First-principles data

## (100) surface of silicon, initially bare with p(2×2) buckled dimers, after addition of 13.5 fluorine atoms per square nanometer, one impact of a neutral 25 eV Ar atom, incident along the normal, on a line that passes 0.72 Å from F 1.0 Å above the top and 1.81 Å from Si 0.2 Å below the top, slab at 0 K
DFT (r2SCAN) results
remark: not checked against measurements; one trajectory, not a mean
lasting energy change (of the relaxed slab and whatever left it, at rest, over the untouched slab and the free projectile): 2.84 eV

## fluorinated monoclinic HfO2(-111), with 18.3 F per nm², one impact of a neutral 25 eV Ar atom, incident along the normal, on a line that passes 1.14 Å from F 1.0 Å above the top and 1.30 Å from Hf 0.5 Å below the top, slab at 0 K
r2SCAN+rVV10 on r2SCAN geometries results
remark: not checked against measurements; one trajectory, not a mean; too near zero to tell its sign
lasting energy change (of the relaxed slab and whatever left it, at rest, over the untouched slab and the free projectile): 0.02 eV